β-Ga₂O₃, zinc at the gallium position paired with an interstitial lithium atom (Zn_{Ga}–Liᵢ), charge +1, spin 1/2, on the Ga site with 4 O at a mean 1.84 Å, about C1 symmetry, nucleus: Zn with 4 O at 1.85 to 2.02 Å and 1 Li at 2.27 Å, part of the defect, 1.92 Å from the atom with the most spin by r2SCAN on HSE06 geometries -> ⁶⁷Zn quadrupolar coupling constant C_Q -25.7 MHz, atomic spin population (Voronoi partitioning) 0.008 electrons
interstitial O near the a-Al₂O₃/a-In₃GaZn₂O₈ interface, 2.7 Å into the amorphous In3GaZn2O8 from interface 1, bonded to 1 In + 1 O + 1 Zn at charge +1, bonded to 2 Ga + 1 In at charge -2, Fermi level at the VBM of amorphous In3GaZn2O8, against O2 molecules by HISS (remark: one site in one model; its depth differs with its charge; not checked against measurements) -> defect formation energy E_f for q = +1 -1.01 eV
N vacancy plus F close to the interface between Si₃N₄ and a polar face of GaN, in the GaN, 3.9 Å away from interface 1 with Si₃N₄, gallium face (0001) by HISS (remark: one site in one model; the same calculation in HSE06 missed its lab check) -> (+2/0) charge transition level above the VBM of GaN 3.00 eV
TiN(100) with each replaced N exchanged for 2 O, 8.4 per nm², starting from the bare surface, recoil ejection of Ti from the surface, Ti sitting 0.61 Å below the top atom, 4-fold coordinated to substrate O, one run after a 15.6 eV kick straight out along the normal, lateral cell area 0.71 nm², 0 K by r2SCAN molecular dynamics -> displacement of Ti along the outward surface normal after 64.12 fs 3.56 Å, displacement of Ti along the outward surface normal after 80.74 fs 4.07 Å, displacement of Ti along the outward surface normal after 97.58 fs 4.52 Å, displacement of Ti along the outward surface normal after 120.04 fs 5.06 Å, displacement of Ti along the outward surface normal after 142.49 fs 5.54 Å, displacement of Ti along the outward surface normal after 167.75 fs 6.04 Å
atomic O on the Mo/Si-terminated tetragonal MoSi2(110) surface, the most weakly bound atom of an adsorbed layer of 9.3 O atoms/nm² (5 per cell), with the others left on the surface, most stable site by rev-vdW-DF2 -> maximum displacement of a substrate atom due to all O atoms in the supercell 0.45 Å, E_strain of the host lattice (whole cell, due to all O atoms) 1.45 eV
Al₂MgO₄ spinel, barium at the aluminum position (Ba_{Al}) by DD-RSH-CAM -> distance between Ba and its nearest neighbor O in the -1 charge state 2.39 Å, barium displacement from the lattice site in the -1 charge state 0.05 Å
a-SiO₂ (4.1 OH/nm²), reaction O-H* + O-P(NMe2)2* → (O)2P(NMe2)* + HNMe2 (later ligand exchange; following O-H* + P(NMe2)3 → O-P(NMe2)2* + HNMe2; the grafted P is bonded to one O of the surface), cell area 1.45 nm² by transition-state theory on HSE06-D3(BJ)//r2SCAN+rVV10 (remark: r2SCAN+rVV10 missed its lab check on barriers; a lower path may exist; one patch of a glass that a learned potential made) -> common logarithm of the barrier-crossing rate coefficient in s⁻¹ at 100 °C -4.9, common logarithm of the barrier-crossing rate coefficient in s⁻¹ at 200 °C -0.9, common logarithm of the barrier-crossing rate coefficient in s⁻¹ at 300 °C 1.7, common logarithm of the barrier-crossing rate coefficient in s⁻¹ at 400 °C 3.5
GaF₃(011̄2) with a single extra GaF₃ formula unit, reaction Ga* + 3 F* + C2H6(g) → GaF2(C2H5)(g) + HF(g) at the added Ga atom (originally bonded to 6 F), 2.01 nm² supercell by rev-vdW-DF2//r2SCAN+rVV10 (remark: r2SCAN+rVV10 missed its lab check on which materials etch) -> overall reaction energy per removed atom 2.65 eV
OH-terminated α-Al₂O₃(0001) with 15.3 bridging OH nm⁻², band of the Mo-O stretch of O bonded to Al and Mo (one mode per cell) at the reacting site after the step O-MoF5* + H2O → O-MoF4(OH)* + HF (earlier: MoF6 binds at O-H and loses F as HF), 1.4 nm² surface cell by DFT-PBEsol (remark: such values missed their lab check in r2SCAN+rVV10; the product may have lower forms) -> harmonic vibrational wavenumber ν̃ 871 cm-1
the reaction H2O2* → OOH* + H* on Rh(111) precovered with 9.9 CO per nm², 1.01 nm² cell by harmonic transition-state theory on optB88-vdW//rev-vdW-DF2 (remark: the same calculation in rev-vdW-DF2 missed its lab check on clean surfaces' barriers; an adsorbed state may be short-lived) -> log10 of the reverse rate coefficient in s⁻¹ per surface site at 300 °C, for unit coverages of the reacting species 7.5
gaseous Ti(allyl)Cl3, name: (allyl)trichlorotitanium by G0W0@ωB97X-D3(BJ)//ωB97X-D3(BJ) (remark: not checked against measurements) -> E_B of occupied level 13 (numbered from the HOMO, degenerate levels grouped) 22.9 eV, E_B of occupied level 14 (numbered from the HOMO, degenerate levels grouped) 24.2 eV, E_B of occupied level 15 (numbered from the HOMO, degenerate levels grouped) 24.6 eV, E_B of occupied level 16 (numbered from the HOMO, degenerate levels grouped) 26.5 eV
amorphous In-Ga oxide (In:Ga = 3:1), In atom (bonded to 6 O; 3.66 Å from the defect) at interstitial H (charge +1; as a hydroxyl; nearest metals Ga at 2.5 Å, In at 2.6 Å, In at 2.9 Å, In at 3.0 Å and In at 3.1 Å) by LAK on r2SCAN geometries (remark: such values missed their lab check, which had only other elements; a learned potential made the glass; the sign means little, as η is near 1) -> nuclear quadrupole interaction constant C_Q(¹¹⁵In) -332 MHz
NaCl-type GaN with 8.33% Zn and 8.33% Ge substitution on the cation sublattice, zero stress, one Ga₄₀Zn₄Ge₄N₄₈ special quasirandom structure (SQS) by DFT-PBEsol (remark: the same calculation in HSE06 missed its lab check) -> computed band gap (counting any defect levels) 0.28 eV
tantalum nitride (Ta₄N₅) (I4/m), diffusion of interstitial hydrogen, highest-lying saddle-point configuration for hydrogen migration in the [001] direction, 1-fold coordinated by nitrogen by DFT-r2SCAN (remark: rough, from a coarse k-mesh) -> trace of the relaxation volume tensor 5.2 Å^3
O vacancy in amorphous In–Hf–Zn–O with a cation ratio In:Hf:Zn of 3:1:2, per-site values, averaged by DFT-r2SCAN (remark: a learned potential made the glass; not checked against measurements; the RPA puts such levels lower in energy; some of its traps are shallow in r2SCAN, and may ionise in a larger cell; leaves out sites that trap nothing; at some sites another trap is over 1 eV lower) -> (0/+2) CTL below the CBM -0.49 eV, energy of the conduction band minimum relative to the (+2/0) transition level, after any downhill hop at each charge -0.58 eV, thermodynamic +2/0 transition level measured down from the CBM, both charges on a single site -0.09 eV
B-Nb₂O₅, interstitial argon atom (Arᵢ) by DD-RSH-CAM (remark: a lower state may be missing; the carriers may be the host's own; a further charge may be stable; this method missed its lab check) -> most positive thermodynamically stable charge state 4 e, minimum stable charge state 0.00 e
a parallel bilayer of boron phosphide in Ab Ab stacking, sites lettered from the bottom, anions in capitals by optB86b-vdW (remark: not checked against measurements) -> energy relative to Ab Bc stacking 55.16 meV per unit cell, d_int (distance between the layers' facing atomic planes) 4.072 Å
a-In–Ga–Zn–O with cation ratio In:Ga:Zn = 2:1:3, In atom (bonded to 6 O at 2.08 to 2.35 Å), pristine, quenched model 4 by LAK on r2SCAN geometries (remark: such values missed their lab check, which had only other elements; a learned potential made the glass) -> nuclear quadrupole interaction constant C_Q(¹¹⁵In) 277 MHz
rutile TiO₂ (P4₂/mnm), platinum at the titanium position (Pt_{Ti}), charge +2, spin 1, about C1 symmetry, nucleus: Pt with 6 O at 1.91 to 1.97 Å, part of the defect, 1.91 Å from the atom with the most spin by PBEsol on HSE06 geometries (remark: transition-metal guests' couplings missed their lab check; much of the isotropic part may be the PAW potential's error; the orbital term is left out, and may be large) -> isotropic ¹⁹⁵Pt hyperfine coupling constant A_iso -444 MHz
Cu_Ni at the Σ5 (210)[001] STGB of CsCl-type NiAl, one impurity atom per 0.73 nm² by DFT-r2SCAN (remark: not checked against measurements; the host has moments that may be an artifact) -> Rice-Wang change in cleavage work per impurity atom (negative when embrittling), impurity at its minimum-energy site on either cleaved surface -0.46 eV, segregation-induced change in ideal work of fracture per unit area, solute at its most stable site on either fracture surface -0.10 J/m2, surface segregation energy from a substitutional site in bulk NiAl, solute at its most stable site on either fracture surface (negative if bound) -0.77 eV
monoclinic HfO₂ (P2₁/c), aluminum at the hafnium position paired with an interstitial copper atom (Al_{Hf}–Cuᵢ), charge +1, spin 1/2, about C1 symmetry, nucleus: O with 1 Cu at 1.90 Å, 1 Al at 2.13 Å and 2 Hf at 2.18 to 2.25 Å, 1.9 Å from the atom with the most spin by DFT-HSE06 -> ¹⁷O HFC principal value A_ii (lowest in magnitude) -15.0 MHz, principal component of A(¹⁷O) with the second-largest magnitude -15.1 MHz, ¹⁷O HFC principal value A_ii (greatest in magnitude) -66.3 MHz, core correction A_1c to the ¹⁷O Fermi-contact hyperfine coupling 13.7 MHz
a-In–Ga–Zn–O with cation ratio In:Ga:Zn = 1:4:1, O atom (bonded to 3 Ga; to 4 Ga without the defect; 3.37 Å from the defect) at an O vacancy holding one H (charge -1; as H on metal; the missing O was bonded to 2 Ga and 1 Zn; nearest metals Ga at 1.3 Å, Ga at 1.7 Å, Zn at 2.1 Å, Ga at 3.0 Å and Ga at 3.5 Å) by LAK on r2SCAN geometries (remark: such values missed their lab check; a learned potential made the glass; metals trap two of the electrons, and in HSE06 such forms are almost never as stable as charge +1) -> ¹⁷O NMR quadrupolar coupling parameter C_Q 5.28 MHz
gaseous SiF3(OAc), name: (acetato)trifluorosilane by G0W0@ωB97X-D3(BJ)//ωB97X-D3(BJ) (remark: not checked against measurements) -> E_B of occupied level 16 (numbered from the HOMO, degenerate levels grouped) 21.5 eV, E_B of occupied level 17 (numbered from the HOMO, degenerate levels grouped) 25.2 eV, E_B of occupied level 18 (numbered from the HOMO, degenerate levels grouped) 32.1 eV, E_B of occupied level 19 (numbered from the HOMO, degenerate levels grouped) 34.6 eV, E_B of occupied level 20 (numbered from the HOMO, degenerate levels grouped) 38.4 eV, E_B of occupied level 21 (numbered from the HOMO, degenerate levels grouped) 39.0 eV
the aqueous cleavage of the Zr-O bond of Zr(OH)F2-OZr(OH)3 (a cluster model of ZrO2) by HF2⁻, 3 further explicit waters, etchant at 1 mol/L, a path on which the metal first binds the new group by LC-ωPBE-D3(BJ)/SMD//B3LYP-D4 (remark: this method missed its lab check; includes the metal's uptake of water; the metal may hold too few waters; forms with a further bridge, which can be much lower, were left out) -> G(product complex) − G(separated reactants) at 25 °C -150.0 kJ mol⁻¹